DFT (r2SCAN) run on Co1 V11 [Immm], (001) surface, 12.3 Å thick layer finished: surface energy = 2.91 J/m2
DFT (r2SCAN) run on TiPd2 [I4/mmm], Sb substituting for Pd, 1 in 18 finished: density of states within about 0.4 eV of the Fermi level = 0.495 states/eV per atom
vdW-DF-cx run on AlB2-type YB2, substitutional rhenium on the yttrium site (Re_Y), substitution level 1/18 finished: density of states within about 0.4 eV of the Fermi level = 0.302 states/eV per atom
DFT (r2SCAN) run on Sr2Au3Al4Sb [P-4m2], neutral Au vacancy (4-fold site), 30-atom cell finished: density of states within about 0.4 eV of the Fermi level = 0.360 states/eV per atom